Relaxed structures from a DFT study of the reaction O-Ge(OEt)3* + NH3 → O-Ge(NH2)(OEt)2* + EtOH (co-reactant's ligand exchange; following O-H* + Ge(OEt)4 → O-Ge(OEt)3* + EtOH; the grafted Ge is bonded to one O of the surface) on α-cristobalite SiO2(101) with 4.9 single silanols per nm²

They can include metastable forms, forms that only their symmetry keeps from distorting, and reference structures, such as a clean host or a free molecule. Many lattices were held, and may come from another functional. Learned potentials proposed many of the starting structures, and made any amorphous part.

A slab (6 C, 1 Ge, 33 H, 1 N, 67 O and 32 Si atoms), relaxed in r2SCAN+rVV10 with the first 40 atoms held:
140
Lattice="12.8567 0 0 -2.0524 12.6918 0 0 0 25" pbc="T T F"
H 7.08 2.814 6
H 3.353 5.987 6
H -0.375 9.16 6
H 8.755 12.333 6
H 1.73 0.184 6.474
H 10.859 3.357 6.474
H 7.132 6.53 6.474
H 3.405 9.703 6.474
O 5.86 1.102 7.332
O 2.133 4.275 7.332
O 11.262 7.448 7.332
O 7.535 10.621 7.332
Si 6.589 2.542 7.355
Si 2.862 5.715 7.355
Si -0.866 8.888 7.355
Si 8.264 12.061 7.355
Si 2.254 0.294 7.843
O 9.266 0.518 7.774
Si 11.383 3.467 7.843
O 5.539 3.691 7.774
Si 7.656 6.64 7.843
O 1.812 6.864 7.774
Si 3.929 9.813 7.843
O 10.942 10.037 7.774
O 0 2.816 7.898
O 9.129 5.989 7.898
O 5.402 9.162 7.898
O 1.675 12.335 7.898
Si 5.232 0.017 8.345
O 2.383 1.84 8.29
Si 1.505 3.19 8.345
O 11.512 5.013 8.29
Si 10.634 6.363 8.345
O 7.785 8.186 8.29
Si 6.907 9.536 8.345
O 4.058 11.358 8.29
O 7.806 2.577 8.414
O 4.078 5.75 8.414
O 0.351 8.923 8.414
O 9.48 12.096 8.414
Si 9.104 1.721 8.844
Si 5.38 4.892 8.844
O 10.409 2.673 8.867
O 6.679 5.852 8.866
Si 1.651 8.066 8.861
O 2.955 9.02 8.866
Si 10.774 11.239 8.852
O -0.77 12.184 8.869
O 5.243 0.625 9.842
O 1.569 3.808 9.834
O 10.694 7.016 9.817
O 6.919 10.173 9.831
O 8.873 1.152 10.335
O 5.214 4.275 10.325
O 10.506 10.684 10.345
O 1.475 7.516 10.376
O 9.262 5.308 11.183
Si 4.624 0.397 11.314
O 0.169 2.101 11.25
Si 0.932 3.525 11.288
Si 10.037 6.729 11.254
O 5.468 8.539 11.28
Si 6.286 9.935 11.293
O 1.812 11.66 11.352
O -0.112 4.723 11.6
O 9 7.913 11.605
O 3.619 1.607 11.668
O 5.298 11.153 11.674
Si 9.458 1.346 11.829
Si 5.728 4.517 11.838
O 10.914 0.681 11.943
Si 1.946 7.68 11.921
O -0.326 10.187 11.92
Si 11.058 10.837 11.858
O 7.203 3.904 12.09
O 9.603 2.907 12.228
O 5.843 6.092 12.156
O 3.427 7.077 12.151
Si 8.753 4.274 12.327
O -1.659 12.375 12.333
O 5.823 0.457 12.406
Si 12.426 1.084 12.373
O 2.081 3.572 12.429
O 11.191 6.718 12.388
Si 4.982 7.44 12.371
O 2.025 9.23 12.385
O 7.471 9.917 12.396
Si 1.16 10.601 12.398
Si -0.352 5.837 12.747
Si 8.779 9.037 12.748
O 8.435 0.605 12.839
Si 3.426 2.753 12.806
O 4.697 3.765 12.821
O 10.06 10.019 12.846
Si 5.103 12.314 12.779
O 0.911 6.845 12.852
O 12.509 1.795 13.814
O 8.978 4.971 13.791
O 5.227 7.997 13.88
O 1.087 11.271 13.867
H 9.894 4.94 14.109
H 6.153 8.108 14.138
H -0.425 4.159 14.218
O -0.706 5.085 14.151
H 8.738 7.382 14.246
O 8.438 8.297 14.164
O 4.92 11.646 14.242
O 3.235 2.127 14.281
H 6.743 2.619 14.316
H 0.177 1.271 14.53
H 3.948 1.559 14.639
H 1.688 11.017 14.604
H -0.388 12.47 14.916
H 1.394 8.657 15.14
H 3.83 9.161 15.308
H 7.858 1.725 15.368
C 7.055 2.469 15.352
N 1.144 0.432 15.501
O 5.227 0.865 15.671
H 7.472 3.412 15.718
H 6.321 9.893 15.709
Ge 4.049 12.029 15.711
H 1.825 1.104 15.838
O 2.75 10.853 15.909
H 6.916 12.304 15.921
C 1.905 8.612 16.105
C 3.148 9.465 16.107
C 5.884 2.046 16.203
H 5.107 2.815 16.207
H 2.178 7.569 16.285
H -1.277 12.609 16.293
H 7.909 10.081 16.45
C 6.84 10.261 16.598
C 6.574 11.734 16.793
H 1.21 8.93 16.886
O 5.177 11.997 17.046
H 3.673 9.398 17.066
H 6.186 1.849 17.236
H 6.506 9.687 17.467
H 7.096 12.119 17.674

A slab (4 C, 1 Ge, 27 H, 1 N, 66 O and 32 Si atoms), relaxed in r2SCAN+rVV10 with the first 40 atoms held:
131
Lattice="12.8567 0 0 -2.0524 12.6918 0 0 0 25" pbc="T T F"
H 7.08 2.814 6
H 3.353 5.987 6
H -0.375 9.16 6
H 8.755 12.333 6
H 1.73 0.184 6.474
H 10.859 3.357 6.474
H 7.132 6.53 6.474
H 3.405 9.703 6.474
O 5.86 1.102 7.332
O 2.133 4.275 7.332
O 11.262 7.448 7.332
O 7.535 10.621 7.332
Si 6.589 2.542 7.355
Si 2.862 5.715 7.355
Si -0.866 8.888 7.355
Si 8.264 12.061 7.355
Si 2.254 0.295 7.843
O 9.267 0.518 7.774
Si 11.383 3.467 7.843
O 5.539 3.691 7.774
Si 7.656 6.64 7.843
O 1.812 6.864 7.774
Si 3.929 9.813 7.843
O 10.941 10.037 7.774
O 0 2.816 7.898
O 9.129 5.989 7.898
O 5.402 9.162 7.898
O 1.675 12.335 7.898
Si 5.232 0.017 8.345
O 2.383 1.84 8.29
Si 1.505 3.19 8.345
O 11.512 5.013 8.29
Si 10.634 6.363 8.345
O 7.785 8.186 8.29
Si 6.907 9.536 8.345
O 4.058 11.358 8.29
O 7.806 2.577 8.414
O 4.078 5.75 8.414
O 0.351 8.923 8.414
O 9.481 12.096 8.414
Si 9.11 1.722 8.847
O 10.409 2.68 8.864
Si 5.379 4.893 8.851
O 6.68 5.85 8.865
Si 1.65 8.066 8.855
O 2.956 9.018 8.867
Si 10.775 11.237 8.851
O -0.774 12.188 8.867
O 5.243 0.638 9.835
O 1.547 3.822 9.83
O 10.661 7.018 9.818
O 6.927 10.152 9.833
O 8.945 1.153 10.348
O 5.199 4.314 10.35
O 10.521 10.665 10.338
O 1.447 7.497 10.355
O 0.113 2.139 11.24
O 9.175 5.369 11.21
Si 4.586 0.4 11.29
Si 0.887 3.562 11.275
Si 9.982 6.773 11.254
O 5.446 8.568 11.331
Si 6.263 9.966 11.287
O 1.743 11.681 11.288
O 3.584 1.624 11.623
O -0.146 4.763 11.599
O 8.971 7.981 11.603
O 5.289 11.22 11.567
Si 9.435 1.4 11.871
Si 5.673 4.544 11.882
Si 1.916 7.692 11.894
Si 11.057 10.842 11.855
O -0.336 10.186 11.973
O 10.892 0.768 12.147
O 7.146 3.934 12.147
O 3.386 7.066 12.124
O 9.557 2.971 12.228
O 5.783 6.114 12.241
O 2.035 9.248 12.31
O -1.652 12.401 12.255
O 5.761 0.444 12.405
Si 12.451 1.101 12.379
O 2.029 3.579 12.424
Si 8.692 4.327 12.358
O 11.141 6.755 12.383
Si 4.918 7.47 12.406
O 7.436 9.982 12.403
Si 1.17 10.619 12.381
Si -0.396 5.889 12.738
Si 5.068 12.321 12.733
O 8.362 0.663 12.822
Si 3.37 2.74 12.78
O 4.628 3.76 12.837
O 0.869 6.891 12.839
Si 8.743 9.099 12.755
O 10.028 10.077 12.848
O -0.163 1.776 13.845
O 8.931 5.014 13.822
O 1.244 11.292 13.84
O 5.06 8.061 13.921
H 9.848 4.986 14.137
O 4.945 11.548 14.134
H 0.739 1.7 14.191
O 3.078 2.053 14.222
O -0.758 5.16 14.153
H 5.965 8.254 14.203
O 8.395 8.372 14.173
H -0.388 4.28 14.298
H 8.699 7.462 14.281
H 6.344 2.43 14.437
H 3.645 1.33 14.536
H 1.782 10.841 14.543
H 7.349 12.152 15.053
H 3.494 9.465 15.217
H 7.643 1.619 15.341
C 6.763 2.264 15.433
N 3.026 10.255 15.661
Ge 4.13 11.71 15.678
O 5.159 0.443 15.817
H 7.1 3.23 15.822
H 8.551 11.196 15.931
C 7.654 11.812 16.045
H 6.326 10.116 16.1
C 5.733 1.659 16.358
H 4.882 2.333 16.491
H 2.687 9.973 16.574
C 6.558 11.005 16.704
H 7.907 12.684 16.653
O 5.368 11.798 16.92
H 6.163 1.448 17.343
H 6.868 10.656 17.693

A slab (4 C, 1 Ge, 27 H, 1 N, 66 O and 32 Si atoms), relaxed in r2SCAN+rVV10 with the first 40 atoms held:
131
Lattice="12.8567 0 0 -2.0524 12.6918 0 0 0 25" pbc="T T F"
H 7.08 2.814 6
H 3.353 5.987 6
H -0.375 9.16 6
H 8.755 12.333 6
H 1.73 0.184 6.474
H 10.859 3.357 6.474
H 7.132 6.53 6.474
H 3.405 9.703 6.474
O 5.86 1.102 7.332
O 2.133 4.275 7.332
O 11.262 7.448 7.332
O 7.535 10.621 7.332
Si 6.589 2.542 7.355
Si 2.862 5.715 7.355
Si -0.866 8.888 7.355
Si 8.264 12.061 7.355
Si 2.254 0.295 7.843
O 9.267 0.518 7.774
Si 11.383 3.467 7.843
O 5.539 3.691 7.774
Si 7.656 6.64 7.843
O 1.812 6.864 7.774
Si 3.929 9.813 7.843
O 10.941 10.037 7.774
O 0 2.816 7.898
O 9.129 5.989 7.898
O 5.402 9.162 7.898
O 1.675 12.335 7.898
Si 5.232 0.017 8.345
O 2.383 1.84 8.29
Si 1.505 3.19 8.345
O 11.512 5.013 8.29
Si 10.634 6.363 8.345
O 7.785 8.186 8.29
Si 6.907 9.536 8.345
O 4.058 11.358 8.29
O 7.806 2.577 8.414
O 4.078 5.75 8.414
O 0.351 8.923 8.414
O 9.481 12.096 8.414
Si 9.11 1.722 8.847
Si 10.775 11.237 8.85
O 10.409 2.68 8.864
Si 5.379 4.893 8.852
O 6.68 5.849 8.865
Si 1.649 8.066 8.855
O 2.956 9.018 8.867
O -0.773 12.187 8.868
O 5.25 0.637 9.835
O 1.547 3.827 9.827
O 10.676 7.015 9.817
O 6.911 10.151 9.839
O 8.948 1.154 10.35
O 5.196 4.313 10.35
O 10.51 10.663 10.334
O 1.446 7.498 10.356
O 0.131 2.126 11.23
O 9.179 5.36 11.193
Si 9.988 6.762 11.245
Si 4.596 0.391 11.29
Si 0.891 3.556 11.271
O 5.454 8.552 11.34
Si 6.271 9.951 11.305
O 1.764 11.666 11.28
O 3.586 1.608 11.622
O -0.151 4.748 11.603
O 8.975 7.97 11.579
O 5.298 11.195 11.634
Si 11.06 10.828 11.847
Si 9.446 1.401 11.871
Si 5.673 4.531 11.882
Si 1.915 7.686 11.896
O -0.33 10.175 11.937
O 10.903 0.77 12.143
O 7.15 3.925 12.136
O 3.385 7.058 12.119
O 9.566 2.972 12.228
Si 8.695 4.324 12.347
O 5.781 6.099 12.255
O 2.034 9.239 12.322
O -1.649 12.385 12.255
O 5.771 0.441 12.406
Si 12.466 1.092 12.373
O 2.038 3.58 12.413
O 11.138 6.74 12.384
Si 4.917 7.457 12.413
O 7.452 9.956 12.412
Si 1.168 10.611 12.368
Si -0.396 5.877 12.738
O 8.376 0.669 12.83
Si 3.368 2.726 12.776
O 4.636 3.737 12.837
O 0.868 6.879 12.836
Si 8.761 9.07 12.751
O 10.043 10.053 12.843
Si 5.078 12.333 12.765
O -0.139 1.772 13.835
O 8.929 5.024 13.807
O 1.208 11.299 13.82
O 5.048 8.046 13.929
H 9.844 4.99 14.128
H 0.768 1.702 14.171
O 3.053 2.042 14.211
O -0.756 5.15 14.156
H 8.709 7.386 14.22
H 5.953 8.189 14.239
O 8.439 8.311 14.156
O 4.95 11.632 14.208
H -0.388 4.269 14.297
H 6.372 2.464 14.385
H 3.629 1.33 14.548
H 1.733 10.867 14.545
H 3.442 9.547 15.31
H 7.574 1.665 15.418
C 6.7 2.325 15.417
H 6.481 10.003 15.598
O 5.038 0.541 15.724
N 2.946 10.349 15.699
Ge 4.037 11.813 15.692
H 7.023 3.297 15.803
H 6.896 12.426 15.952
C 5.583 1.769 16.269
H 4.737 2.46 16.3
H 8.024 10.246 16.407
C 6.942 10.351 16.526
H 2.594 10.103 16.617
C 6.576 11.793 16.79
O 5.167 11.966 17.028
H 5.922 1.587 17.294
H 6.618 9.709 17.35
H 7.065 12.163 17.696

A slab (4 C, 1 Ge, 27 H, 1 N, 66 O and 32 Si atoms), relaxed in r2SCAN+rVV10 with the first 40 atoms held:
131
Lattice="12.8567 0 0 -2.0524 12.6918 0 0 0 25" pbc="T T F"
H 7.08 2.814 6
H 3.353 5.987 6
H -0.375 9.16 6
H 8.755 12.333 6
H 1.73 0.184 6.474
H 10.859 3.357 6.474
H 7.132 6.53 6.474
H 3.405 9.703 6.474
O 5.86 1.102 7.332
O 2.133 4.275 7.332
O 11.262 7.448 7.332
O 7.535 10.621 7.332
Si 6.589 2.542 7.355
Si 2.862 5.715 7.355
Si -0.866 8.888 7.355
Si 8.264 12.061 7.355
Si 2.254 0.295 7.843
O 9.267 0.518 7.774
Si 11.383 3.467 7.843
O 5.539 3.691 7.774
Si 7.656 6.64 7.843
O 1.812 6.864 7.774
Si 3.929 9.813 7.843
O 10.941 10.037 7.774
O 0 2.816 7.898
O 9.129 5.989 7.898
O 5.402 9.162 7.898
O 1.675 12.335 7.898
Si 5.232 0.017 8.345
O 2.383 1.84 8.29
Si 1.505 3.19 8.345
O 11.512 5.013 8.29
Si 10.634 6.363 8.345
O 7.785 8.186 8.29
Si 6.907 9.536 8.345
O 4.058 11.358 8.29
O 7.806 2.577 8.414
O 4.078 5.75 8.414
O 0.351 8.923 8.414
O 9.481 12.096 8.414
Si 9.11 1.722 8.847
O 10.408 2.68 8.864
Si 5.38 4.892 8.851
O 6.68 5.85 8.864
Si 1.65 8.067 8.857
O 2.956 9.018 8.866
Si 10.775 11.237 8.85
O -0.774 12.188 8.867
O 5.237 0.643 9.833
O 1.544 3.825 9.828
O 10.66 7.018 9.819
O 6.932 10.153 9.832
O 8.948 1.15 10.347
O 5.203 4.309 10.348
O 10.519 10.662 10.336
O 1.454 7.511 10.364
O 0.103 2.15 11.241
O 9.169 5.381 11.219
Si 4.584 0.407 11.29
Si 0.882 3.57 11.273
Si 9.982 6.781 11.257
O 5.451 8.572 11.336
Si 6.269 9.968 11.287
O 1.754 11.681 11.294
O 3.582 1.629 11.628
O -0.146 4.775 11.597
O 8.975 7.992 11.605
O 5.296 11.226 11.558
Si 9.438 1.404 11.869
Si 5.677 4.544 11.879
Si 1.922 7.705 11.904
Si 11.062 10.846 11.85
O -0.332 10.19 11.965
O 3.392 7.078 12.133
O 10.892 0.768 12.153
O 9.563 2.976 12.214
O 7.147 3.929 12.153
O 5.789 6.115 12.229
O -1.648 12.407 12.24
O 2.036 9.258 12.334
O 5.768 0.456 12.396
Si 12.453 1.103 12.378
O 2.026 3.587 12.419
Si 8.694 4.328 12.36
O 11.141 6.762 12.386
Si 4.928 7.473 12.413
O 7.441 9.993 12.403
Si 1.168 10.628 12.391
Si -0.393 5.898 12.739
Si 5.072 12.327 12.719
O 8.359 0.677 12.824
Si 3.367 2.751 12.78
O 4.631 3.766 12.837
O 0.873 6.898 12.842
Si 8.748 9.111 12.756
O 10.034 10.088 12.849
O -0.155 1.768 13.847
O 8.931 4.997 13.831
O 1.193 11.325 13.838
O 5.086 8.049 13.928
H 9.849 4.975 14.144
O 4.93 11.55 14.121
H 0.746 1.684 14.193
O 3.07 2.082 14.226
O -0.757 5.17 14.153
H 5.992 8.243 14.206
O 8.4 8.388 14.176
H -0.365 4.303 14.314
H 8.72 7.486 14.298
H 6.289 2.239 14.424
H 3.717 1.471 14.618
H 1.756 10.993 14.583
H 7.437 12.238 14.952
C 6.251 1.986 15.49
H 3.349 9.74 15.549
O 5.405 0.808 15.643
Ge 4.188 11.951 15.66
H 7.269 1.756 15.826
N 2.943 10.626 15.846
H 8.606 11.246 15.836
C 7.743 11.909 15.948
H 4.648 3.338 15.976
H 6.273 4.021 16.138
H 6.336 10.284 16.076
C 5.67 3.122 16.293
H 10.104 0.092 16.526
C 6.62 11.178 16.647
H 2.58 10.518 16.786
O 5.474 12.037 16.852
H 5.667 2.882 17.359
H 6.926 10.848 17.644

A slab (4 C, 1 Ge, 27 H, 1 N, 66 O and 32 Si atoms), relaxed in r2SCAN+rVV10 with the first 40 atoms held:
131
Lattice="12.8567 0 0 -2.0524 12.6918 0 0 0 25" pbc="T T F"
H 7.08 2.814 6
H 3.353 5.987 6
H -0.375 9.16 6
H 8.755 12.333 6
H 1.73 0.184 6.474
H 10.859 3.357 6.474
H 7.132 6.53 6.474
H 3.405 9.703 6.474
O 5.86 1.102 7.332
O 2.133 4.275 7.332
O 11.262 7.448 7.332
O 7.535 10.621 7.332
Si 6.589 2.542 7.355
Si 2.862 5.715 7.355
Si -0.866 8.888 7.355
Si 8.264 12.061 7.355
Si 2.254 0.294 7.843
O 9.266 0.518 7.774
Si 11.383 3.467 7.843
O 5.539 3.691 7.774
Si 7.656 6.64 7.843
O 1.812 6.864 7.774
Si 3.929 9.813 7.843
O 10.942 10.037 7.774
O 0 2.816 7.898
O 9.129 5.989 7.898
O 5.402 9.162 7.898
O 1.675 12.335 7.898
Si 5.232 0.017 8.345
O 2.383 1.84 8.29
Si 1.505 3.19 8.345
O 11.512 5.013 8.29
Si 10.634 6.363 8.345
O 7.785 8.186 8.29
Si 6.907 9.536 8.345
O 4.058 11.358 8.29
O 7.806 2.577 8.414
O 4.078 5.75 8.414
O 0.351 8.923 8.414
O 9.48 12.096 8.414
Si 9.11 1.722 8.847
Si 10.774 11.237 8.85
O 10.409 2.68 8.865
Si 5.379 4.892 8.852
O 6.68 5.849 8.866
Si 1.65 8.066 8.856
O 2.956 9.018 8.867
O -0.774 12.187 8.868
O 5.252 0.639 9.834
O 1.547 3.828 9.827
O 10.675 7.016 9.818
O 6.91 10.155 9.837
O 8.949 1.15 10.348
O 5.196 4.31 10.348
O 10.51 10.66 10.333
O 1.451 7.502 10.359
O 0.133 2.128 11.235
O 9.187 5.357 11.196
Si 9.992 6.761 11.248
Si 4.601 0.393 11.29
Si 0.894 3.558 11.273
O 5.463 8.547 11.336
Si 6.274 9.949 11.304
O 1.773 11.666 11.28
O 3.589 1.606 11.626
O -0.146 4.75 11.607
O 8.977 7.966 11.588
O 5.295 11.187 11.643
Si 11.067 10.827 11.844
Si 9.451 1.394 11.869
Si 5.677 4.527 11.879
Si 1.922 7.69 11.899
O -0.323 10.173 11.932
O 10.909 0.764 12.139
O 7.155 3.919 12.128
O 3.392 7.061 12.124
O 9.571 2.965 12.225
O 5.786 6.094 12.25
O -1.641 12.385 12.248
Si 8.7 4.318 12.345
O 2.04 9.242 12.329
O 5.778 0.444 12.404
Si 12.47 1.088 12.374
O 2.043 3.582 12.412
O 11.143 6.742 12.386
Si 4.927 7.454 12.411
O 7.459 9.961 12.407
Si 1.173 10.613 12.369
Si -0.39 5.881 12.741
O 8.384 0.661 12.829
Si 3.372 2.728 12.778
O 4.643 3.734 12.838
O 0.875 6.883 12.838
Si 8.765 9.075 12.751
O 10.051 10.052 12.842
Si 5.081 12.331 12.767
O -0.137 1.758 13.84
O 8.93 5.01 13.809
O 1.2 11.306 13.818
O 5.073 8.041 13.926
H 9.845 4.976 14.13
H 0.771 1.692 14.174
O 3.053 2.049 14.215
O -0.75 5.16 14.161
H 8.724 7.41 14.244
H 5.982 8.183 14.223
O 8.436 8.329 14.163
O 4.944 11.638 14.215
H 6.431 2.485 14.347
H -0.366 4.288 14.316
H 3.643 1.356 14.567
H 1.73 10.896 14.552
H 7.61 1.697 15.418
C 6.745 2.367 15.387
H 3.42 9.603 15.369
O 5.054 0.61 15.712
N 2.932 10.42 15.733
Ge 4.039 11.873 15.698
H 7.073 3.345 15.752
H 6.197 9.825 15.793
H 6.955 12.194 15.935
C 5.61 1.844 16.236
H 4.772 2.546 16.24
H 7.77 9.923 16.576
H 2.568 10.201 16.654
C 6.716 10.188 16.686
C 6.552 11.685 16.819
O 5.179 12.066 17.021
H 5.933 1.681 17.269
H 6.313 9.674 17.562
H 7.084 12.061 17.697

A slab (4 C, 1 Ge, 27 H, 1 N, 66 O and 32 Si atoms), relaxed in r2SCAN+rVV10 with the first 40 atoms held:
131
Lattice="12.8567 0 0 -2.0524 12.6918 0 0 0 25" pbc="T T F"
H 7.08 2.814 6
H 3.353 5.987 6
H -0.375 9.16 6
H 8.755 12.333 6
H 1.73 0.184 6.474
H 10.859 3.357 6.474
H 7.132 6.53 6.474
H 3.405 9.703 6.474
O 5.86 1.102 7.332
O 2.133 4.275 7.332
O 11.262 7.448 7.332
O 7.535 10.621 7.332
Si 6.589 2.542 7.355
Si 2.862 5.715 7.355
Si -0.866 8.888 7.355
Si 8.264 12.061 7.355
Si 2.254 0.295 7.843
O 9.267 0.518 7.774
Si 11.383 3.467 7.843
O 5.539 3.691 7.774
Si 7.656 6.64 7.843
O 1.812 6.864 7.774
Si 3.929 9.813 7.843
O 10.941 10.037 7.774
O 0 2.816 7.898
O 9.129 5.989 7.898
O 5.402 9.162 7.898
O 1.675 12.335 7.898
Si 5.232 0.017 8.345
O 2.383 1.84 8.29
Si 1.505 3.19 8.345
O 11.512 5.013 8.29
Si 10.634 6.363 8.345
O 7.785 8.186 8.29
Si 6.907 9.536 8.345
O 4.058 11.358 8.29
O 7.806 2.577 8.414
O 4.078 5.75 8.414
O 0.351 8.923 8.414
O 9.481 12.096 8.414
Si 9.108 1.723 8.849
Si 1.644 8.063 8.849
Si 10.782 11.239 8.849
O 10.41 2.677 8.864
Si 5.378 4.893 8.858
O 6.681 5.848 8.865
O 2.955 9.012 8.87
O -0.772 12.194 8.867
O 5.267 0.64 9.835
O 1.546 3.844 9.817
O 10.671 7.019 9.816
O 6.922 10.112 9.856
O 1.361 7.487 10.328
O 10.586 10.672 10.349
O 8.938 1.162 10.354
O 5.194 4.321 10.36
O 0.127 2.136 11.202
O 9.199 5.356 11.205
Si 4.627 0.366 11.287
Si 0.886 3.567 11.254
Si 10.005 6.759 11.254
Si 6.293 9.915 11.332
O 1.818 11.626 11.258
O 5.488 8.522 11.422
O 3.583 1.552 11.631
O -0.162 4.742 11.604
O 8.995 7.969 11.607
O 5.326 11.175 11.628
Si 1.925 7.625 11.838
Si 9.435 1.402 11.876
Si 5.667 4.523 11.9
O 3.385 6.957 11.886
Si -1.747 10.87 11.868
O 10.901 0.773 12.127
O 7.152 3.923 12.127
O -0.282 10.236 12.067
O 9.558 2.967 12.255
O 5.76 6.076 12.322
O 2.077 9.179 12.265
O -1.629 12.43 12.27
O 5.783 0.398 12.42
Si 12.457 1.123 12.357
O 2.048 3.579 12.379
Si 8.691 4.328 12.358
O 11.166 6.755 12.378
Si 4.844 7.413 12.431
O 7.483 9.948 12.442
Si 1.267 10.569 12.364
Si 3.359 2.705 12.749
Si -0.384 5.874 12.744
O 8.382 0.647 12.838
O 4.64 3.684 12.835
O 0.903 6.847 12.829
Si 8.819 9.086 12.763
O 10.069 10.104 12.84
Si 5.097 12.293 12.777
O -0.165 1.823 13.815
O 8.909 5.045 13.81
O 1.442 11.239 13.842
O 4.663 7.932 13.927
H 0.751 1.803 14.134
H 9.82 5.027 14.143
O 2.977 2.012 14.177
O -0.758 5.154 14.158
H 8.616 7.407 14.227
O 8.643 8.374 14.218
O 4.893 11.582 14.204
H -0.414 4.263 14.3
H 2.263 11.039 14.308
H 8.043 11.833 14.259
H 3.391 1.164 14.38
H 5.261 8.497 14.487
H 10.519 0.673 15.013
C 8.214 12.322 15.227
H 7.129 9.248 15.275
H 10.259 11.694 15.392
H 5.43 0.627 15.503
N 6.183 9.425 15.617
Ge 5.732 11.191 15.711
C 9.337 11.645 15.98
O 7.004 12.356 16.011
H 9.115 10.59 16.167
C 5.068 0.476 16.525
H 6.098 8.999 16.535
H 2.168 12.476 16.502
H 4.715 1.44 16.902
H 9.506 12.14 16.939
O 4.555 11.32 16.995
H 7.022 0.625 17.443
C 4.118 12.625 17.412
H 3.756 12.498 18.436
